Computed values

1. CoNiAl2 (P2/m), +1.5% biaxial strain in the (010) plane: GGA-PBEsol total magnetic moment per atom 0.20 μB per atom
2. orthorhombic LaMn4C (No. 38): GGA-PBE total magnetic moment per atom 0.00 μB per atom
3. MnTe (P63/mmc): DFT-LDA total magnetic moment per atom 0.80 μB per atom
4. Ni (Fm-3m), spins ferromagnetic: GGA-PBEsol total magnetic moment per atom 0.62 μB per atom [experiment: Ni (fcc, Fm-3m): saturation moment per atom 0.6 μB]
5. rhombohedral BiFeO3 (R3c), +2.4% biaxial strain in the (0001) plane: GGA-PBE total magnetic moment per atom 0.00 μB per atom [experiment: BiFeO3 (perovskite): saturation moment per atom 0.01 μB (in a saturating field, 5 K, weak ferromagnetism of canted antiferromagnet, epitaxial film, SQUID magnetometry)]
6. rhombohedral TiAl3O6 (No. 146): r²SCAN total magnetic moment per atom 0.10 μB per atom
7. tetragonal MnFeCo6 (No. 123): GGA-PBEsol (remark: doubtful) total magnetic moment per atom 1.47 μB per atom
8. tetragonal LaMnZn2 (No. 123), alternating spin-up and spin-down (001) planes: GGA-PBEsol total magnetic moment per atom 0.00 μB per atom
9. rhombohedral Cr6OsO12 (No. 148): PBE+U total magnetic moment per atom 1.05 μB per atom
10. hexagonal MnS (No. 194), at 2.5 GPa: GGA-PBE total magnetic moment per atom 0.00 μB per atom
11. rhombohedral VAlO3 (No. 161), alternating spin-up and spin-down (10-10) planes: GGA-PBE total magnetic moment per atom 0.00 μB per atom
12. Sr2RuSnO6 (I4/m), +0.75% uniaxial strain along [110]: GGA-PBE (remark: not the ground state) total magnetic moment per atom 0.20 μB per atom
13. trigonal AlCoNi (No. 156), in the unit cell of FeCoNi: GGA-PBEsol total magnetic moment per atom 0.47 μB per atom
14. tetragonal Fe3CoPtNi (No. 99), -0.5% biaxial strain parallel to (001): GGA-PBEsol total magnetic moment per atom 1.77 μB per atom
15. CrPd3Co2O6 (C2/m), +1.5% biaxial strain in the (001) plane, other dimensions held: GGA-PBEsol total magnetic moment per atom 0.25 μB per atom
16. tetragonal MnFe2Ni2 (No. 123), uniaxially strained by -2.25% along [001]: GGA-PBE (remark: doubtful) total magnetic moment per atom 1.34 μB per atom